Formula; Symmetry; Functional; C44 [GPa]; VRH Poisson's ratio; vL (polycrystal) [km/s]; Aggregate shear-wave velocity VS [km/s]; ΘD (elastic) [K]
Hf2 N1 S1; P6_3/mmc; SevenNet-0 (machine-learned potential); 60.08; 0.320; 4.676; 2.405; 328.0
Hf4 N2 S1 Zn1; P-6m2; MACE-MPA-0 (machine-learned potential); 82.19; 0.285; 4.644; 2.545; 341.8